| compound | space group | method | remark | CBM effective mass [m₀] |
|---|---|---|---|---|
| Al1 In1 N4 Sc2 | P3m1 | MGGAC | - | 0.29 |
| CdGa2O4 | P-42m | DFT-r2SCAN | - | 0.27 |
| Ge1 S1 Sc4 Te6 | P-3m1 | r²SCAN+rVV10 | doubtful: the gap is so narrow that the bands may be inverted | 0.80 |
| Pb2 S2 Sn1 Te1 | P-3m1 | r²SCAN-L | doubtful | 0.14 |